| Crystal | Symmetry | Case | Method | Remark | Result |
|---|---|---|---|---|---|
| AlN in the wurtzite structure with 12.5% Mg and 12.5% Zr cation substitution and sequential dopant filling of adjacent basal planes | - | Al36Mg6Zr6N48 supercell, cell shape and volume relaxed to zero stress | HSE06 | not checked against measurements | lattice parameter a 3.182 Å; c-axis lattice parameter 5.129 Å |
| GaInZnO4 | R3m, no. 160 | N in an interstitial position (N_{i}) | r2SCAN with HSE06 band edges | a lower state may be missing; a charge may not be stable; the host's gap may be too narrow | (+1/+2) charge transition level above the VBM 1.07 eV; (+1/+2) charge transition level below the CBM 1.95 eV |
| gas-phase reaction InCp + NH3 → In(NH2) + CpH | - | - | PBE0-D3(BJ) | not checked against measurements; the saddle lies below the separated products; the barrier from the reactants' complex may be much higher | ΔH‡ (298 K), one step, relative to separated reactants 95.8 kJ mol⁻¹; entropy of activation at 298 K and 1 bar (elementary step, from separated reactants) -133 J/(mol K) |
| gas-phase dissociation GaMe2(iPr) → GaMe2 + iPr | - | - | PBE0-D3(BJ)//ωB97X-D3(BJ) | not checked against measurements | bond dissociation energy D_0 2.67 eV |
| ZrO2 in non-crystalline form | - | one H2 molecule, most stable site in a single supercell, center 2.21 Å from the nearest unperturbed host atom, shortest guest–host distance d(H–O) = 2.28 Å, static | r2SCAN+rVV10 | a learned potential made the glass; bonds of the glass change; for the intact gas, which may also react with the glass | ω_harm of the guest (highest mode, fixed host) 4300 cm-1; 2nd highest harmonic frequency from the guest-only partial Hessian 680 cm-1; ω_harm of the guest (3rd highest mode, fixed host) 660 cm-1; 4th highest harmonic eigenfrequency of the guest with the glass immobilised 520 cm-1; 5th highest harmonic eigenfrequency of the guest with the glass immobilised 470 cm-1; 6th highest harmonic eigenfrequency of the guest with the glass immobilised 300 cm-1 |
| SiHCl3 on clean Ta-terminated θ-TaN(0001) | - | coverage 1.12 per nm², reacted: split into SiH (on Ta) and 3 × Cl (on Ta), 3 Si-Cl bonds opened | vdW-DF2 | the same calculation in r2SCAN+rVV10 missed its lab check; the surface is metastable, as it has a lower form; other products may be lower | energy of reactive adsorption from the gas phase, negative for exothermic adsorption -5.78 eV |
| decomposition of surface-bound CHCHCHCHCHO to surface-bound CHCHCHCCHO and hydrogen adatom on Cu(111) | - | - | RPBE//rev-vdW-DF2 | not checked against measurements | reaction energy for separately adsorbed reactants and products 0.37 eV |
| Si4O5N2 film on the Si(001) substrate | - | O atom (bonded to 2 Si at 1.64 to 1.67 Å with an angle of 119°; 0.3 Å from the defect's centre; 1.3 Å into the amorphous Si4O5N2 from the interface) at an N vacancy (charge +1; 1.0 Å into the amorphous Si4O5N2 from the interface) in a stack | r2SCAN ΔSCF on HSE06 geometries | atoms' shifts narrowly missed their lab check; one small model of the interface; atoms move off their sites | core-level shift (CLS) of O 1s from its mean binding energy inside the pristine (defect-free) amorphous Si4O5N2 0.08 eV |
| the gas-phase reaction SnH3(NiPr2) → SnH2 + HNiPr2 | - | - | PBE0-D3(BJ) | - | modulus of the imaginary harmonic frequency of the transition structure 1315 cm-1; breaking Sn-H bond length in the transition state 1.769 Å; breaking Sn-N bond length in the transition state 2.175 Å; N-H distance of the forming bond at the TS 1.638 Å |
| a-Si3N4 with 4.3 NH2/nm² and 4.3 NH/nm² | - | intact adsorbed Ti(NMe2)4, adsorbed at a surface density of 0.86 × 10¹⁴ per cm² | r2SCAN on r2SCAN+rVV10 geometries | one small patch, and a learned potential made the glass; the surface is metastable, as it has a lower form; partly dissociated, with a bond stretched by over 18%; a bond of the surface opens | adsorbate-induced VL shift vs. the surface before adsorption -0.17 eV |
| the reaction CH3C(C)O* → CH3CO* + C* on Ru(0001) | - | - | harmonic transition-state theory on r2SCAN+rVV10//rev-vdW-DF2 | the same calculation in rev-vdW-DF2 missed its lab check on barriers | 200 °C forward rate constant, log10(k/s⁻¹) 8.1; 300 °C forward rate constant, log10(k/s⁻¹) 8.9; 400 °C forward rate constant, log10(k/s⁻¹) 9.5; base-10 logarithm of the per-site reverse rate constant in s⁻¹ at 300 °C and unit coverages 6.2 |
| SiClI2* → SiClI* + I* on C49 TiSi2(021) (Si-terminated, a < c < b setting) | - | - | RPBE//rev-vdW-DF2 | the surface itself rearranges; an adsorbate has partly split; the barrier may be far too high, as the path may not begin at the reactant's lowest pose | energy barrier for the surface reaction from the adsorbed initial state 0.10 eV |
| monoclinic HfO2 | P21/c, no. 14 | C–Ti defect pair (C_{O}–Ti_{Hf}), charge +4, at a 3-fold site of O, C1 symmetry, local vibrational mode: the highest of 3, mainly a stretch of O-C | PBEsol at r2SCAN's lattice | its lab check passed, but had no case like this | ν_harm 1325 cm-1 |
| gas-phase dipolar dissociation e⁻ + Ru(N2) → N2⁺ + Ru⁻ + e⁻ | - | - | CCSD(T)//ωB97X-D3(BJ) | not checked against measurements; an atom's spin-orbit lowering may be too small | thermochemical threshold Eth(0 K) 14.97 eV |
| B4 ZnO | - | Cu–N defect pair (Cu_{Zn}–N_{O}), charge +2, spin 1, about Cs symmetry, nucleus: Zn with 3 O at 1.95 Å and 1 N at 2.13 Å, 2.13 Å from the atom with the most spin | HSE06 | the isotropic part lacks core polarization | smallest-magnitude principal value of the ⁶⁷Zn hyperfine tensor 2.24 MHz; ⁶⁷Zn HFC tensor eigenvalue of intermediate magnitude 3.49 MHz; zinc-67 hyperfine interaction along the principal axis of strongest coupling 6.24 MHz |
| α-cristobalite SiO2 (101) with silanol number αOH = 4.9 nm⁻² (single silanols) | - | B atom (bonded to 3 H, and to O of the surface) of intact adsorbed BH3, adsorbed at a surface density of 0.61 × 10¹⁴ per cm² | r2SCAN ΔSCF on r2SCAN+rVV10 geometries | not checked against measurements | shift in B 1s core ionisation energy relative to boron attached to 3 H in BH3 gas -2.94 eV; B 1s binding-energy shift excluding final-state relaxation, relative to B coordinated to 3 H in gaseous BH3 -0.97 eV; B 1s core-level shift minus its initial-state part, relative to B bonded to 3 H in gas-phase BH3 -1.97 eV |
| zinc-blende GaAs | F-43m | Bi on Ga's site | r²SCAN | - | Q_Bader(Bi), q = +2 0.60 e; Q_Bader(Bi), q = +1 0.64 e; Q_Bader(Bi), q = 0 0.68 e |
| clean Ge(111)-2×2 adatom surface | - | reaction Ge2H6(g) → GeH3* + GeH3* (dissociative adsorption; GeH3 goes to the Ge adatom and GeH3 to the Ge rest atom) at an adatom and the nearest rest atom (bare Ge and bare Ge), surface supercell of 1.66 nm² | RPBE//r2SCAN+rVV10 | r2SCAN+rVV10 missed its lab check on barriers | activation barrier relative to the adsorbed state 0.86 eV; ETS relative to separated reactants 1.09 eV; barrier for the reverse reaction 1.66 eV; energetic span of the reaction path (largest rise from any state to a later one) 1.09 eV |
| CeO2 | Fm-3m, no. 225 | C1 (fluorite) structure, fully relaxed tensile deformation in the [110] direction | r²SCAN | past the first instability in r2SCAN | relative change in volume ΔV/V0 under 30% tensile strain 17.4 %; relative change in volume ΔV/V0 under 32.5% tensile strain 19.5 %; relative change in volume ΔV/V0 under 35% tensile strain 21.7 % |
| bare CoSi2(111), ending in a Si-Co-Si trilayer | - | Co atom (in C4CoO4; bonded to 4 C, and to Si of the surface; Co-C 1.76 to 1.83 Å, Co-surface Si 2.46 Å) of reacted Co2(CO)8 (split into 2 × C4CoO4 (on Co and Si)), coverage 0.91 per nm² | PBEsol ΔSCF on r2SCAN+rVV10 geometries | not checked against measurements; other products may be lower; less sure for a transition metal in a compound | Co 2p3/2 XPS chemical shift vs. Co bonded to 5 C and Co in Co2(CO)8 vapor with the adsorbate-free substrate's work function added -1.84 eV |
| ionizing electron–Mo(CO)(NH3) collision producing Mo(CO) + NH3⁺ + 2e in the gas phase | - | - | ωB97M-V//ωB97X-D3(BJ) | not checked against measurements | thermochemical threshold Eth(0 K) 11.23 eV |
| gas-phase reaction SiH3(OEt) → SiH3(OH) + C2H4 | - | - | ωB97M(2)//PBE0-D3(BJ) | not checked against measurements | ΔH_298K for the reaction 59.5 kJ mol⁻¹ |
| gaseous Si(SiH3)3 | - | name: tris(silyl)silicon | r2SCAN-D4//ωB97X-D3(BJ) | not checked against measurements | IE_v 7.93 eV; electron affinity at the fixed neutral geometry 1.61 eV; adiabatic EA 2.36 eV; vertical detachment energy of the anion 3.19 eV |
| am-Ga2O3 | - | Ga atom (bonded to 4 O; 3.84 Å from the defect) at interstitial H (charge +1; as a hydroxyl; nearest metals Ga at 2.3 Å, Ga at 2.6 Å, Ga at 2.7 Å, Ga at 2.8 Å and Ga at 2.9 Å) | r²SCAN | such values missed their lab check; a learned potential made the glass; includes a lasting rearrangement of the glass | ⁷¹Ga QCC (C_Q) -21.1 MHz; quadrupolar asymmetry parameter ηQ 0.33 |
| CdPt5As | P4/mmm, no. 123 | r²SCAN geometry | HSE06 + Boltzmann transport with a constant mean free path | not checked against measurements | transverse orbital magnetoresistance Δρ/ρ at Bλ = 100 T nm (averaged over three axes) 1.7 %; transverse orbital magnetoresistance Δρ/ρ at Bλ = 1000 T nm (averaged over three axes) 36 %; longitudinal orbital MR (three-axis average, field × mean free path = 100 T nm) 0.67 %; longitudinal orbital MR (three-axis average, field × mean free path = 1000 T nm) 13 % |
| decomposition of surface-bound CH4 to surface-bound CH3 and hydrogen adatom on Pt(111) | - | - | rev-vdW-DF2 | not checked against measurements | reaction energy for separately adsorbed reactants and products -0.12 eV |
| w-AlN | - | Mn in an interstitial position (Mn_{i}), direction-averaged, defect charge +1, carrier-phonon scattering not included | r2SCAN + T-matrix and Boltzmann transport | this method missed its lab check on dopants that give free carriers; the defect's scattering is probably a little low | κ_lat(300 K) at a defect concentration of 1×10¹⁷ cm⁻³ 344 W/(m K); kL (300 K, defect conc. 1e18 cm⁻³) 340 W/(m K); phonon contribution to the thermal conductivity at room temperature with 1 × 10¹⁹ defects per cm³ 310 W/(m K); κL at room temperature with 1 × 10²⁰ defects/cm³ 183 W/(m K); κL at room temperature with 1 × 10²¹ defects/cm³ 60.5 W/(m K) |
| a free-standing (001) film of 7 cation layers cut from rutile (P42/mnm) GeO2 | - | bare | r2SCAN+rVV10 | this method missed its lab check | cation interlayer relaxation Δd_1,2 vs. bulk (counted from the surface inward, top and bottom averaged) -24.1 %; cation interlayer relaxation Δd_2,3 vs. bulk (counted from the surface inward, top and bottom averaged) 13.9 %; cation interlayer relaxation Δd_3,4 vs. bulk (counted from the surface inward, top and bottom averaged) -3.2 % |
| Ge-terminated Si(001)-(2×1), clean apart from the reaction site, with Ge as the top atomic layer | - | reaction GeH3* → GeH2* + H* (decomposition of an adsorbed fragment; the group's H moves to a surface Ge atom that is three or more bonds from its site, and its Ge atom bonds to a surface Ge atom that is two bonds from its site) at the two atoms of one dimer (Ge-GeH3 and Ge-H), surface supercell of 2.36 nm² | RPBE//r2SCAN+rVV10 | r2SCAN+rVV10 missed its lab check on barriers; a state with two lone dangling bonds may have a lower, spin-polarized form | activation energy barrier (Ea) 1.32 eV; barrier for the reverse reaction 0.94 eV |
| dissociative ionization of gaseous IBr by electron impact to form I⁺ + Br + 2 e⁻ | - | - | CCSD(T)//ωB97X-D3(BJ) | not checked against measurements | thermochemical threshold Eth(0 K) 11.93 eV |
| α-Al2O3 | R-3c | interstitial H next to interstitial O, charge +1, C1 symmetry, atom: the defect's H, with 1 O as neighbours | r²SCAN | - | H···O distance to the nearest acceptor that the O–H bond points toward 1.35 Å; R(O···O) to the nearest acceptor faced by the O–H group 2.38 Å; donor–hydrogen–acceptor angle for O–H and the nearest acceptor it faces (O) 168 degrees |
| reaction Ir(EtCp)(chd)* → Ir(cyclo[C(CHCH3)CHCHCHCH])(chd)* + H* on Ir(111) precovered with 5.0 O per nm² | - | 1.61 nm² cell, chd: 1,3-cyclohexadiene | RPBE//rev-vdW-DF2 | an adsorbed state may be short-lived; the reactant is unbound in this method, so this means little | energy barrier for the surface reaction from the adsorbed initial state 1.15 eV |